Calculated properties

When zirconium titanium molybdenum oxide (ZrTiMoO6) (space group P1) is calculated with r2SCAN, the total magnetic moment per atom is 0.2 μ_B/atom.
We ran PBEsol on a neutral vacant zinc site (Va(Zn)) (site 1 of 5) in MgZn5S2Se4 (space group Cm) (supercell of 24 atoms) and found that its calculated largest E_g near the Fermi energy is 1.626 eV and its calculated occupied-unoccupied gap is 0.000 eV.
When InGa2AlAs4 (space group I-42m) is calculated with SCAN0, the calculated largest E_g near the Fermi energy is 2.022 eV and the calculated occupied-unoccupied gap is 2.022 eV.
We ran r2SCAN on Cu4Al4S4Te3Se (space group Pm) and found that its calculated E_g is 0.4 eV.
We ran LDA on the (010) surface plane of InBNP (space group Cm) (7.5 Å thick) and found that its E_vac − E_VBM is 4.8 eV.
We ran r2SCAN+D3(BJ) on a sheet of Ga2SeS (space group R3m) (1 layer) (remark: doubtful) and found that its electron affinity χ is 3.7 eV.
When In substituting for Ta in L12 TaRh3 (space group Pm-3m) (1 in 8) is calculated with r2SCAN+SOC (remark: doubtful), the substitution energy is 1.5 eV.
When copper silver oxide (CuAgO2) (space group I4_122) is calculated with r2SCAN, the heat of formation is -0.4 eV per atom.
When Lu3NiGa2In3 (space group P-62m) is calculated with BEEF-vdW (remark: doubtful: it includes the strain energy of another functional's geometry), the heat of formation is -0.5 eV per atom.
When LiIrF6 (space group R-3) is calculated with vdW-DF-C09, the mean density of states in a window of roughly ±0.4 eV centred on E_F is 0.530 states/eV per atom, the spin polarization around the Fermi energy is -84.13 % and the largest on-site spin moment is 1.152 μ_B.
We ran HSE06 on a neutral vacant lanthanum site (Va(La)) in lanthanum scandium oxide (LaSc3O6) (space group R3) (supercell of 40 atoms) and found that its mean outward NN displacement Δr around the defect is 0.101 angstrom and its maximum host-atom displacement Δr_max is 0.293 angstrom.
We ran rev-vdW-DF2 on Bi substituting for Al in Cr3Si-type Mo3Al (1 in 8) and found that its mean density of states in a window of roughly ±0.4 eV centred on E_F is 0.491 states/eV per atom.
We ran r2SCAN on barium bismuth oxide (BaBi2O6) (space group P-31m) and found that its heat of formation is -1.5 eV per atom.
We ran r2SCAN on Ge2Si5C (space group Cm) and found that its mean density of states in a window of roughly ±0.2 eV centred on E_F is 0.027 states/eV per atom.
When Sn2InSbTe5 (space group P2_1) is calculated with rev-vdW-DF2 (remark: doubtful: the k-points may have missed a band edge, or a crossing of bands), the direction-averaged hole mass m_h (harmonic mean) is 0.442 mₑ.
When the Zr-Mn-Zn compound ZrMnZn4 (space group F-43m) is calculated with PBEsol, the volume per atom is 14 A^3/atom.
We ran HISS on an atomically thin sheet of hafnium vanadium tin sulfide (HfV2SnS8) (space group Pm) (1-layer) and found that its total magnetic moment per atom is 0.2 μ_B/atom.
When a neutral vacant oxygen site (Va(O)) in TlSbTeO6 (space group P312) (27-atom cell, chemical potentials of the pure elements) is calculated with PBEsol, the defect formation energy is 2.6 eV.
When an atomically thin sheet of Hf2S3Se (space group Pm) (1-layer) is calculated with HSE06+D3, the mean nearest-neighbour distance is 2.551 angstrom, the thickness between the outermost atoms is 3.103 angstrom, the cell parameter a is 3.651 angstrom and the unit-cell parameter b is 12.64 angstrom.
We ran r2SCAN+rVV10 on the (0001) surface plane of cadmium oxide (CdO) (space group P6_3/mmc) (9.5 Å thick) and found that its surface energy σ is 0.8 J/m^2. Experiment gives CdO (Fm-3m) a mean surface energy of 0.5 J/m² (rough surface enthalpy from heat of dissolution of powder, heat of solution calorimetry).
We ran vdW-DF-C09 on the Au-Ag compound Au7Ag6 (space group R-3m) and found that its mean density of states in a window of roughly ±0.4 eV centred on E_F is 0.266 states/eV per atom.
When the (11-20) surface plane of magnesium lanthanum hafnium oxide (MgLa2HfO6) (space group R-3) (8.6 Å thick) is calculated with HISS, the calculated E_g^dir is 5.692 eV.
When MgCd2HgTe4 (space group R3m) is calculated with PET-OMat-S (machine-learned potential), the single-crystal elastic constant C44 is 11.21 GPa, the ν (Hill average) is 0.332, the polycrystalline P-wave velocity is 3.041 km s⁻¹, the transverse elastic wave velocity in the polycrystal is 1.526 km s⁻¹ and the Debye temperature from elastic wave velocities is 154.3 K.
When L21 MnCo2Al is calculated with PBEsol+DMFT, the largest long-lived d-shell local moment in the paramagnetic state is 3.186 μ_B and the largest instantaneous d-shell magnetic moment is 3.419 μ_B.